Computed values

| Formula | Symmetry | System | Theory | Remark | Result | measured |
|---|---|---|---|---|---|---|
| W2Au10Zn3Pd | Amm2 | -1% biaxial strain in the (001) plane | PBEsol+DMFT | - | largest persistent d-electron local moment in the paramagnet 0.011 Bohr magnetons; maximum instantaneous local moment of a d shell 0.663 Bohr magnetons; mass enhancement factor 1.002 | - |
| trigonal V2CrS4Se2 | P3m1 | +1.5% biaxial strain in the (0001) plane | rev-vdW-DF2 | - | cell volume per atom 18.5 Å³ per atom | - |
| monoclinic ordered Mn2Pd4Mg0.5Zn0.5Bi | C2/m | - | DFT-r2SCAN | - | near-Fermi-level density of states (DOS, window half-width ≈ 0.4 eV) 0.357 states/eV per atom; near-EF spin polarization -8.18 %; Hill shear modulus 28.37 GPa; Hill-averaged Young's modulus 78.55 GPa; largest single-site spin moment (m_max) 4.292 Bohr magnetons; Poisson's ratio (Voigt–Reuss–Hill average) 0.385 | - |
| cubic ZrCo3 | Pm-3m | - | SevenNet-l3i5 (machine-learned potential) | - | cell volume per atom 13.2 Å³ per atom | - |
| monoclinic NbWGe2Si2 | C2/m | -0.8% biaxial strain in the (001) plane | DFT-r2SCAN | - | longest center-to-vertex distance in the Nb coordination polyhedron 2.728 angstrom; lattice strain perpendicular to the (001) planes 0.533 % | - |
| triclinic HfZrPdS6 | P1 | -2% biaxial strain in the (010) plane | HLE16 | doubtful | directional harmonic mean hole mass ⟨1/mh*⟩⁻¹ 1.310 mₑ | - |
| monoclinic Pb2Sn3O8 | C2/m | - | revTPSS | doubtful | directional harmonic mean hole mass ⟨1/mh*⟩⁻¹ 1.125 mₑ | - |
| orthorhombic ZrTe5 | Cmcm | -0.75% uniaxial strain along [001] | SCAN+rVV10 | - | calculated band gap 0.00 eV | ZrTe5 (Cmcm): optical gap = 0.03 eV (single crystal, 3e+16 carriers per cm³, low-carrier sample A, absorption onset well above the 6 meV band gap, optical conductivity) |